When the reaction Mo(cyclo[CCHCHCHCH])(Cp)* → Mo(Cp)* + cyclo[CCHCHCHCH]* on Si-terminated Mo3Si(110) is calculated with RPBE//rev-vdW-DF2 (remark: this method puts whole depositions too far uphill), the reaction energy (each species adsorbed separately) is -0.36 eV.
We ran PBE0-D3(BJ) on the gas-phase reaction La(iPr-fmd)3 → La(iPr-fmd)2 + iPr-fmd (iPr-fmd: N,N'-diisopropylformamidinato) (remark: not checked against measurements) and found that its bond dissociation enthalpy at 298 K is 466.4 kJ/mol and its reaction entropy at 298 K and 1 bar is 230 J/(mol K).
When the fcc Ir(111) / 12.1 H atoms per nm² / fcc Ir(111) junction (listed from the bottom up, close-packed rows parallel, the two leads aligned) is calculated with r2SCAN + Landauer transport (remark: this method missed its lab check on sharp joins of pure metals; an idealized interface), the specific resistance is 0.287 fΩ m², the mean electron reflection probability is 35.2 % and the Landauer conductance per area is 1.228 ×10¹⁵ S/m².
When the reaction CH2* → CH* + H* on Si-terminated tetragonal WSi2(112) is calculated with r2SCAN+rVV10//rev-vdW-DF2 (remark: not checked against measurements; the surface itself rearranges), the reaction energy (each species adsorbed separately) is -0.39 eV.
We ran PBEsol on rescaled r2SCAN geometries on C bound to the Al vacancy in Al3Ni2 (space group P-3m1, No. 164) (minimum-energy site among the crystallographically distinct Al positions) (remark: not checked against measurements) and found that its log10 of the vacancies per host atom needed to trap half of the C (100 °C) is -24.4, its log10 of the vacancies per host atom needed to trap half of the C (400 °C) is -14.0 and its log10 of the vacancies per host atom needed to trap half of the C (800 °C) is -9.2.
We ran transition-state theory on r2SCAN+rVV10 on the reaction MoOF4 → MoOF3* + F* at a full inhibitor layer of bis(dimethylamino)dimethylsilane (bound by SiMe2(NMe2)2 → SiC6H17N2* + ½ H2; 2.0 per nm²) on clean Mo(110) surface (cell footprint 1.54 nm², gas pressure set to 10 Pa) (remark: not checked against measurements; the inhibitors move aside, over an unknown barrier; with estimated vibrations) and found that its Arrhenius activation energy of the reaction from the adsorbed state (400 °C) is 0.38 eV, its log10 of the prefactor of the reaction from the adsorbed state in s⁻¹ (400 °C) is 13.2, its log10 of the rate constant of the reaction from the adsorbed state in s⁻¹ (400 °C) is 10.4, its log10 of the reverse rate constant in s⁻¹ (400 °C) is 9.4 and its log10 of the forward rate per site in s⁻¹, ignoring the reverse reaction (400 °C) is 4.2.
We ran r²SCAN on a vacant O site near the interface of the Hf0.5Zr0.5O2/SiO2 stack on the (001) face of Si (4.6 Å into the amorphous Hf0.5Zr0.5O2 from interface 2, the first interface of SiO2 with Hf0.5Zr0.5O2, total charge +1, reaction: H in the O vacancy → the vacancy + H on a nearby anion) (remark: one path at one site in one model; an end point may not be fully relaxed; the reactants have a lower arrangement; not checked against measurements) and found that its forward barrier is 1.89 eV.
When the reaction AlCpCl* → Al(Cp)* + Cl* on Al-terminated RuAl(100) is calculated with rev-vdW-DF2, the Al-Cl distance in the transition state (breaking bond) is 3.53 Å, the magnitude of the transition state's imaginary frequency (rigid slab) is 19 cm-1, the net Bader charge on the adsorbate in the transition state is 0.06 e and the zero-point correction to the forward barrier is 0.01 eV.
We ran ωB97X-D3(BJ) on the product complex for the gas-phase protonolysis reaction RhCl(CO)2 + HI → RhI(CO)2 + HCl (multiplicity = 1) and found that its H-Cl distance (bond that the reaction forms) is 1.31 Å and its H-Cl Mayer bond order (bond that the reaction forms) is 0.86.
We ran r2SCAN+rVV10 on Hf0.5Zr0.5O2:Al,Gd (P21/c monoclinic), Al on 6.25% and Gd on 6.25% of cation sites, compensating vacancies on 3.12% of O sites (stress-free, Hf14Zr14Al2Gd2O62 SQS supercell, one configuration) (remark: not checked against measurements; a more distorted form of the stress-free monoclinic phase is lower) and found that its shortest edge of the pseudocubic cell is 5.160 Å, its middle edge of the pseudocubic cell is 5.171 Å and its longest edge of the pseudocubic cell is 5.304 Å.
We ran RPBE//r2SCAN+rVV10 on the reaction H* → H(g) (desorption of a radical) at a surface Al atom on otherwise unpassivated AlAs(110) surface (an adjacent As free of adsorbates, cell area 1.36 nm²) (remark: not checked against measurements) and found that its desorption energy is 1.49 eV.
We ran transition-state theory on HSE06-D3(BJ)//r2SCAN+rVV10 on the reaction O-H* + Hf(MeCp)2Me2 → O-Hf(MeCp)2Me* + CH4 (Hf(MeCp)2Me2 = dimethylbis(methylcyclopentadienyl)hafnium) at a full inhibitor layer of acetic acid (bound by AcOH + OH* → C2H3O2* + H2O; 3.4 per nm²) on amorphous SiO2 with 4.1 OH per nm² (1.45 nm² cell, gas at 10 Pa) (remark: not checked against measurements; one patch of a glass that a learned potential made; the slab has a lower form; with estimated vibrations) and found that its log10 of the rate constant of the reaction from the adsorbed state in s⁻¹ (250 °C) is -4.4.
When a neutral Y atom interacting with a neutral Tl atom in vacuum (energies in the center-of-mass system, classical scattering by the repulsive branch of the lowest state identified) is calculated with scalar-relativistic CCSD(T) (remark: not checked against measurements; less sure, as one determinant describes the pair poorly), the momentum-transfer cross section (at 100 eV) is 5.67 Å², the momentum-transfer cross section (at 300 eV) is 3.57 Å², the momentum-transfer cross section (at 1000 eV) is 2.04 Å² and the momentum-transfer cross section (at 3000 eV) is 1.12 Å².
When fragmentation of a free NiO molecule into the Ni⁻ anion and atomic oxygen upon electron capture is calculated with CCSD(T)//ωB97X-D3(BJ) (remark: not checked against measurements; some of this molecule's thresholds have a large triples correction), the thermochemical threshold energy at 0 K is 2.90 eV.
When a free-standing (101) slab of polar orthorhombic (Pca21) Hf0.5Zr0.5O2 with 8 cation layers (polarization along c, alternating Hf/Zr cation planes, biaxially strained by +1.5%, bare surfaces) is calculated with r2SCAN+rVV10 (remark: not checked against measurements; it may have no barrier to the lower form; only metastable), the spacing between cation layers 7 and 8 (counted from the polarization's positive face) is 1.532 Å.
We ran LDA on a 5-layer stack of WSe2 in AbA BcB AbA BcB CbC stacking (sites labeled bottom to top, uppercase for anions and lowercase for cations) (remark: not checked against measurements) and found that its spacing between the facing atomic planes of layers 1 and 2 (from the bottom) is 3.080 Å, its spacing between the facing atomic planes of layers 2 and 3 (from the bottom) is 3.089 Å, its spacing between the facing atomic planes of layers 3 and 4 (from the bottom) is 3.090 Å and its spacing between the facing atomic planes of layers 4 and 5 (from the bottom) is 3.064 Å.
We ran RPBE//rev-vdW-DF2 on SiClOC(CH3)(CHC(CH3)(O))* → SiOC(CH3)(CHC(CH3)(O))* + Cl* on Ni/Si-terminated NiSi(111) and found that its activation barrier from the adsorbed reactant is 0.73 eV.
When gaseous IrH(CH3O)(acac)(CO) (acac: acetylacetonate) is calculated with ωB97X-D3(BJ), the dipole moment is 3.50 D.
We ran r2SCAN+rVV10 on adsorption structure of HF on bare, non-hydroxylated m-HfO2(-111) (coverage 0.76 per nm², reacted: split into F (on Hf) and H (on O), 1 F-H bond opened) and found that its shortest bond from adsorbate F to surface Hf is 1.97 Å, its shortest bond from adsorbate H to surface O is 0.97 Å and its shortest hydrogen bond (O-H···F, from the surface's H to the acceptor) is 1.98 Å.
We ran scalar-relativistic LDA on a neutral In atom interacting with a neutral Pt atom in vacuum (energies in the center-of-mass system, classical scattering by the repulsive branch of the lowest state identified) (remark: not checked against measurements) and found that its momentum-transfer cross section (at 100 eV) is 5.55 Å², its momentum-transfer cross section (at 300 eV) is 3.68 Å², its momentum-transfer cross section (at 1000 eV) is 2.13 Å² and its momentum-transfer cross section (at 3000 eV) is 1.20 Å².
When slip on (010) with slip vector [100] in NbAs (space group I41md, No. 109) (glide plane in the 1.73 Å interlayer gap) is calculated with r²SCAN, the slip vector length is 3.458 Å.
When CH3C(CH3)O* + O* → CH3C(CH2)O* + OH* on Cu(111) is calculated with harmonic transition-state theory on optB88-vdW//rev-vdW-DF2 (remark: the same calculation in rev-vdW-DF2 missed its lab check on barriers), the log10 of the backward rate constant in s⁻¹ (300 °C, per site at unit coverages) is 10.5.
We ran r²SCAN on Mo_i in amorphous Ti38B25N37 (relaxation started from the biggest holes in the network, averaged over sites) (remark: not checked against measurements; a learned potential made the glass; the glass settled further at some sites) and found that its solution energy (against bulk Mo) is 0.38 eV.
When an O atom (neighbours Ga at 1.87 Å (which has 3 O), Ga at 1.87 Å (4 O), Zn at 1.93 Å (4 O); 3.17 Å from the defect) at an O vacancy (charge +1; the missing O was bonded to 1 In, 1 Ga and 1 Zn; nearest metals Ga at 1.9 Å, Zn at 2.5 Å, In at 2.6 Å, In at 3.1 Å and Ga at 3.4 Å) in amorphous mixed oxide of indium, gallium and zinc in the atomic proportions 3:2:1 is calculated with HSE06 on r2SCAN geometries (remark: a learned potential made the glass; it may ionize in a larger cell; this form is never the stable one in HSE06), the net s spin on the atom (in its PAW sphere) is 0.007 electrons and the net p spin on the atom (in its PAW sphere) is 0.041 electrons.
When the mean line of the regular O atoms inside the amorphous Al2O3 in a stack of Al2O3 on the In-terminated InP(001) surface is calculated with HSE06 ΔSCF (remark: one small model of the interface), the core-level O 1s binding energy (from the valence band maximum of InP, calibrated to one measured line) is 529.88 eV.
We ran HSE06 ΔSCF on an added F atom (bonded to 1 Hf at 2.09 Å and 2 In at 2.29 to 2.31 Å; 0.3 Å into the amorphous In2O3 from the interface) at an O vacancy with added 2 F (charge 0; 0.8 Å into the amorphous In2O3 from the interface) in a stack of amorphous HfO2 on an amorphous In2O3 substrate (remark: atoms' shifts narrowly missed their lab check; one small model of the interface) and found that its core-level F 1s binding energy (from the valence band maximum of amorphous In2O3, calibrated to one measured line) is 682.12 eV.
We ran r²SCAN on a Si dangling bond (backed by two C and one N) near the interface of nitrided SiO2 on 4H-SiC(11-20) (0.6 Å into the 4H-SiC from interface 2, total charge 0, reaction: Si• + NH3 → Si-NH2 + H) (remark: one path at one site in one model; the bonds that change differ from those named; not checked against measurements) and found that its energy of the initial state relative to the neutral dangling bond alone and NH3 in the gas is -0.60 eV, its energy of the transition state relative to the neutral dangling bond alone and NH3 in the gas is 1.11 eV and its energy of the final state relative to the neutral dangling bond alone and NH3 in the gas is 0.55 eV.
We ran transition-state theory on optB88-vdW//r2SCAN+rVV10 (no better than guessing on published processes) on the initial uptake of HfCl4 with no inhibitor on bare Cu(111) versus 4H-SiC(0001), with one H on each top Si atom (10 Pa precursor partial pressure) (remark: r2SCAN+rVV10 missed its lab check on sticking probabilities; first steps on ideal surfaces, not a film's selectivity; the limits are for a further step that takes 1 s or no time; this approach missed its lab check on selectivity) and found that its lower limit of log10 of the uptake rate on Cu(111) over that on H-terminated SiC (150 °C) is 11.3, its lower limit of log10 of the uptake rate on Cu(111) over that on H-terminated SiC (250 °C) is 6.9, its lower limit of log10 of the uptake rate on Cu(111) over that on H-terminated SiC (350 °C) is 3.9, its upper limit of log10 of the uptake rate on Cu(111) over that on H-terminated SiC (150 °C) is 33.3, its upper limit of log10 of the uptake rate on Cu(111) over that on H-terminated SiC (250 °C) is 27.8 and its upper limit of log10 of the uptake rate on Cu(111) over that on H-terminated SiC (350 °C) is 24.0.
We ran HSE06 + one-dimensional multiphonon theory on interstitial Ta in 4H-SiC (space group P63mc) (net spin 1 μB at charge +4 and 0 μB at charge +3) (remark: the same atoms are lower as another defect; an unsure charge correction; the repulsion is overstated; depends on where the coupling is taken; such values missed their lab check badly, and real capture can be far faster) and found that its direct multiphonon capture cross-section at 300 K (hole capture at charge +3) is 4.1e-22 cm², its direct multiphonon capture cross-section at 150 K (hole capture at charge +3) is 4.8e-24 cm², its direct multiphonon capture cross-section at 450 K (hole capture at charge +3) is 3.2e-21 cm², its direct multiphonon capture coefficient at 300 K (hole capture at charge +3) is 3.8e-15 cm³/s and its activation energy of the capture cross-section near 300 K (hole capture at charge +3) is 0.14 eV.
When the reaction Pd(OAc)2(g) + e⁻ → Pd(OAc)⁺(g) + OAc(g) + 2e⁻ is calculated with r2SCAN-D4//ωB97X-D3(BJ) (remark: not checked against measurements), the thermochemical threshold energy at 0 K is 11.88 eV.
When aqueous [Ti(C2O4)(OH)2(H2O)2] (distorted octahedral, singlet, ligand bound by 2 carboxyl O; ligand, in any protonation state: oxalate) is calculated with ωB97M-V/SMD//B3LYP-D4 with no outer waters, the lowest Wiberg bond order from Ti to the ligand's carboxyl O is 0.48, the highest Wiberg bond order from Ti to the ligand's carboxyl O is 0.56, the lowest Wiberg bond order from Ti to hydroxide is 1.08, the highest Wiberg bond order from Ti to hydroxide is 1.09, the lowest Wiberg bond order from Ti to water is 0.27 and the highest Wiberg bond order from Ti to water is 0.34.
When Sr-substituted m-phase Hf0.5Zr0.5O2 (P21/c) with a Sr cation fraction of 6.25% and a compensating O-vacancy fraction of 3.12% (epitaxially strained to the (001) plane of the polar phase at -2% biaxial strain, in its own lowest-energy orientation, single Hf15Zr15Sr2O62 SQS) is calculated with r2SCAN+rVV10, the density is 7.960 g/cm³ and the effective polar phonon frequency is 349 cm-1.